PET-MAD-S 1.6 (machine-learned potential) predicts that SrAl4S7 [C2/c, monoclinic] (under uniaxial strain of +2% in the [010] direction) has an energy difference ΔE with respect to the unstrained lattice of 1.708 meV atom⁻¹ and a uniaxial tensile stress (negative in compression) of 1.119 GPa.
DFT (PBEsol) gives Ti4InGeC2 [P-6m2, hexagonal] (remark: without LO-TO splitting) a maximum zone-center phonon frequency (no LO-TO splitting) of 649 cm-1.
r2SCAN+D3(BJ) gives Hg3Bi2I2 [P-1, triclinic] (remark: without LO-TO splitting) a maximum zone-center phonon frequency (no LO-TO splitting) of 157 cm-1.
DFT-LDA gives Cs2KH6N3 [Cm] (remark: doubtful: it includes the strain energy of another functional's geometry) an enthalpy of formation of -0.5 eV/atom.
DFT (PBEsol) predicts that MgSnP2O8 [C2/m, monoclinic] has an arithmetic mean of the Voigt and Reuss shear moduli of 60.14 GPa, an isotropic Young's modulus in the Voigt–Reuss–Hill (VRH) scheme of 145.2 GPa, a Poisson's ratio from the Hill-averaged bulk and shear moduli of 0.207, a longitudinal wave speed c_L in a polycrystal of 6.370 km/s and a speed of sound (shear waves, polycrystal) of 3.871 km/s.
HSE06 hybrid DFT predicts that Mg2ScPd2 [C2/m, monoclinic] has a calculated E_gap of 0.0 eV.
HSE06+D3(BJ) predicts that tungstenite (tungsten disulfide) [P6_3/mmc, hexagonal] (under uniaxial strain of +0.75% in the [11-20] direction) has a calculated direct gap E_g,dir of 2.201 eV. Experiment gives unstrained WS2 (P63/mmc) a smallest direct gap of 2.0 eV (300 K, A exciton transition energy, exciton binding not added).
GFN1-xTB (tight binding) predicts that In7P2As5 [R3m] has a mean atomic volume of 28 Å³/atom.
DFT (PBEsol) gives Fr2Li3IBr4 [Cm, monoclinic] a mean atomic volume of 32 Å³/atom.
DFT-LDA predicts that MgSn2 [R-3m, rhombohedral] has a N(E) within ~0.2 eV of E_F of 0.309 states/eV per atom and a Fermi velocity averaged over the Fermi surface of 8.538 10⁵ m/s.
r2SCAN meta-GGA gives BaSrScSbO6 [F-43m] a mean atomic volume of 14 Å³/atom.
DFT-LDA predicts that RuPdNi2Ge2 [P4mm, tetragonal] has an enthalpy of formation of -0.3 eV/atom.
DFT (PBEsol) gives Mg2Cd2ZnSe5 [Imm2, orthorhombic] (remark: without LO-TO splitting) a maximum zone-center phonon frequency (no LO-TO splitting) of 322 cm-1.
HSE12s gives Ta6NiPt3 [Amm2, orthorhombic] (+1.5% (100) biaxial strain) a N(E) within ~0.2 eV of E_F of 0.633 states/eV per atom, an energy difference ΔE with respect to the unstrained lattice of 9.241 meV atom⁻¹ and an average of the two in-plane principal stresses (tension taken as positive) of 5.708 GPa.
OFR2 predicts that TiWN2 [Pmmn, orthorhombic] (remark: doubtful: it includes the strain energy of another functional's geometry) has an enthalpy of formation of -1.2 eV/atom.
PET-OMAD-S (machine-learned potential) gives AgIn3As2Te2 [P-4m2, tetragonal] an arithmetic mean of the Voigt and Reuss shear moduli of 18.36 GPa, an isotropic Young's modulus in the Voigt–Reuss–Hill (VRH) scheme of 48.71 GPa, an elastic tensor component C11 of 73.87 GPa, an elastic tensor component C12 of 25.64 GPa, an elastic tensor component C13 of 39.86 GPa and an elastic tensor component C33 of 62.62 GPa.